DFT results

Boltzmann equation in PET-MAD, on a structure that the potential relaxed and DFT didn't, with Pt's mass set to 106.4 predicts that NiPtO2 in Pmmm (temperature: 300, mass of: Pt, mass: 106.4) has a wave-like tunneling fraction of κL at 300 K from the Boltzmann transport equation with a machine learning potential and one element's atomic mass altered of 0.05 %, a 4ph share of the total scattering rate of heat-carrying phonons at 300 K (phonon BTE with an ML potential, mass substitution on one element) of 5.1 %, a mean free path Λ50 at which the normalized cumulative κ_lat reaches 0.5 (BTE with an ML potential, one element's mass modified, T = 300 K) of 196.6 nm, an a-axis phonon thermal conductivity κph at T = 300 K (Boltzmann transport, machine-learned force field, one element's mass artificially changed) of 141.00 W/m·K, a MLIP-based phonon thermal conductivity in the b direction at 300 K from Boltzmann transport theory with one element's mass artificially altered of 144.43 W/m·K and a c-axis lattice thermal conductivity κl at T = 300 K from Boltzmann transport with a machine-learning force field (MLFF) and a modified mass for one atomic species of 118.35 W/m·K. Boltzmann equation in PET-MAD, on a structure that the potential relaxed and DFT didn't, with Zn's mass set to 24.3 gives orthorhombic MgZnSiO4 in Imma (temperature: 300, grain: 20, mass of: Zn, mass: 24.3) a wave-like tunneling fraction of κL at 300 K from the Boltzmann transport equation with a machine learning potential and one element's atomic mass altered of 4.45 %, a 4ph share of the total scattering rate of heat-carrying phonons at 300 K (phonon BTE with an ML potential, mass substitution on one element) of 5.9 %, a mean free path Λ50 at which the normalized cumulative κ_lat reaches 0.5 (BTE with an ML potential, one element's mass modified, T = 300 K) of 39.3 nm, an a-axis phonon thermal conductivity κph at T = 300 K (Boltzmann transport, machine-learned force field, one element's mass artificially changed) of 17.49 W/m·K, a MLIP-based phonon thermal conductivity in the b direction at 300 K from Boltzmann transport theory with one element's mass artificially altered of 18.88 W/m·K and a c-axis lattice thermal conductivity κl at T = 300 K from Boltzmann transport with a machine-learning force field (MLFF) and a modified mass for one atomic species of 18.69 W/m·K. Boltzmann equation in PET-MAD, on a structure that the potential relaxed and DFT didn't, with Sn's mass set to 178.5 gives orthorhombic HfSnO4 in Cmmm (temperature: 300, grain: 20, mass of: Sn, mass: 178.5) a wave-like tunneling fraction of κL at 300 K from the Boltzmann transport equation with a machine learning potential and one element's atomic mass altered of 0.65 %, a 4ph share of the total scattering rate of heat-carrying phonons at 300 K (phonon BTE with an ML potential, mass substitution on one element) of 3.6 %, a mean free path Λ50 at which the normalized cumulative κ_lat reaches 0.5 (BTE with an ML potential, one element's mass modified, T = 300 K) of 67.3 nm, an a-axis phonon thermal conductivity κph at T = 300 K (Boltzmann transport, machine-learned force field, one element's mass artificially changed) of 26.67 W/m·K, a MLIP-based phonon thermal conductivity in the b direction at 300 K from Boltzmann transport theory with one element's mass artificially altered of 27.13 W/m·K and a c-axis lattice thermal conductivity κl at T = 300 K from Boltzmann transport with a machine-learning force field (MLFF) and a modified mass for one atomic species of 43.72 W/m·K. Boltzmann equation in PET-OMat, on a structure that the potential relaxed and DFT didn't, with Ni's mass set to 24.3 predicts that NiPtTeO6 in P312 (temperature: 300, mass of: Ni, mass: 24.3) has a wave-like tunneling fraction of κL at 300 K from the Boltzmann transport equation with a machine learning potential and one element's atomic mass altered of 1.64 %, a 4ph share of the total scattering rate of heat-carrying phonons at 300 K (phonon BTE with an ML potential, mass substitution on one element) of 4.4 %, a mean free path Λ50 at which the normalized cumulative κ_lat reaches 0.5 (BTE with an ML potential, one element's mass modified, T = 300 K) of 40.3 nm, an a-axis phonon thermal conductivity κph at T = 300 K (Boltzmann transport, machine-learned force field, one element's mass artificially changed) of 16.86 W/m·K, a MLIP-based phonon thermal conductivity in the b direction at 300 K from Boltzmann transport theory with one element's mass artificially altered of 16.86 W/m·K and a c-axis lattice thermal conductivity κl at T = 300 K from Boltzmann transport with a machine-learning force field (MLFF) and a modified mass for one atomic species of 6.09 W/m·K. Boltzmann equation in PET-MAD, on a structure that the potential relaxed and DFT didn't, with Cu's mass set to 6.9 gives tetragonal Cu2BeGeS4 in I-4 (temperature: 300, grain: 20, mass of: Cu, mass: 6.9) a wave-like tunneling fraction of κL at 300 K from the Boltzmann transport equation with a machine learning potential and one element's atomic mass altered of 0.00 %, a 4ph share of the total scattering rate of heat-carrying phonons at 300 K (phonon BTE with an ML potential, mass substitution on one element) of 10.0 %, a mean free path Λ50 at which the normalized cumulative κ_lat reaches 0.5 (BTE with an ML potential, one element's mass modified, T = 300 K) of 223.2 nm, an a-axis phonon thermal conductivity κph at T = 300 K (Boltzmann transport, machine-learned force field, one element's mass artificially changed) of 27.97 W/m·K, a MLIP-based phonon thermal conductivity in the b direction at 300 K from Boltzmann transport theory with one element's mass artificially altered of 27.97 W/m·K and a c-axis lattice thermal conductivity κl at T = 300 K from Boltzmann transport with a machine-learning force field (MLFF) and a modified mass for one atomic species of 26.76 W/m·K. Boltzmann equation in PET-MAD, on a structure that the potential relaxed and DFT didn't, with Ta's mass set to 92.9 predicts that TaBO4 in I41/amd (temperature: 300, mass of: Ta, mass: 92.9) has a wave-like tunneling fraction of κL at 300 K from the Boltzmann transport equation with a machine learning potential and one element's atomic mass altered of 1.45 %, a 4ph share of the total scattering rate of heat-carrying phonons at 300 K (phonon BTE with an ML potential, mass substitution on one element) of 2.3 %, a mean free path Λ50 at which the normalized cumulative κ_lat reaches 0.5 (BTE with an ML potential, one element's mass modified, T = 300 K) of 127.0 nm, an a-axis phonon thermal conductivity κph at T = 300 K (Boltzmann transport, machine-learned force field, one element's mass artificially changed) of 37.72 W/m·K, a MLIP-based phonon thermal conductivity in the b direction at 300 K from Boltzmann transport theory with one element's mass artificially altered of 37.72 W/m·K and a c-axis lattice thermal conductivity κl at T = 300 K from Boltzmann transport with a machine-learning force field (MLFF) and a modified mass for one atomic species of 50.52 W/m·K. Boltzmann equation in PET-MAD, on a structure that the potential relaxed and DFT didn't, with Ca's mass set to 173 predicts that Ba2CaSc2S6 in C2/c (temperature: 300, mass of: Ca, mass: 173.0) has a wave-like tunneling fraction of κL at 300 K from the Boltzmann transport equation with a machine learning potential and one element's atomic mass altered of 41.11 %, a 4ph share of the total scattering rate of heat-carrying phonons at 300 K (phonon BTE with an ML potential, mass substitution on one element) of 9.4 %, a mean free path Λ50 at which the normalized cumulative κ_lat reaches 0.5 (BTE with an ML potential, one element's mass modified, T = 300 K) of 2.2 nm, an a-axis phonon thermal conductivity κph at T = 300 K (Boltzmann transport, machine-learned force field, one element's mass artificially changed) of 1.17 W/m·K, a MLIP-based phonon thermal conductivity in the b direction at 300 K from Boltzmann transport theory with one element's mass artificially altered of 0.54 W/m·K and a c-axis lattice thermal conductivity κl at T = 300 K from Boltzmann transport with a machine-learning force field (MLFF) and a modified mass for one atomic species of 0.96 W/m·K. Boltzmann equation in PET-MAD, on a structure that the potential relaxed and DFT didn't, with Cu's mass set to 6.9 predicts that LiZr2Rh2CuSn2 in R3m (temperature: 300, mass of: Cu, mass: 6.9) has a wave-like tunneling fraction of κL at 300 K from the Boltzmann transport equation with a machine learning potential and one element's atomic mass altered of 9.98 %, a 4ph share of the total scattering rate of heat-carrying phonons at 300 K (phonon BTE with an ML potential, mass substitution on one element) of 12.5 %, a mean free path Λ50 at which the normalized cumulative κ_lat reaches 0.5 (BTE with an ML potential, one element's mass modified, T = 300 K) of 15.5 nm, an a-axis phonon thermal conductivity κph at T = 300 K (Boltzmann transport, machine-learned force field, one element's mass artificially changed) of 2.66 W/m·K, a MLIP-based phonon thermal conductivity in the b direction at 300 K from Boltzmann transport theory with one element's mass artificially altered of 2.66 W/m·K and a c-axis lattice thermal conductivity κl at T = 300 K from Boltzmann transport with a machine-learning force field (MLFF) and a modified mass for one atomic species of 2.57 W/m·K.